IrCd3O6 (Ia-3), transition: Néel by r²SCAN disordered spins => mean-field Néel temperature T_N from disordered spin configurations 407 K
Mn4N3 (P4/nmm), transition: Néel by r²SCAN disordered spins => mean-field Néel temperature T_N from disordered spin configurations 918 K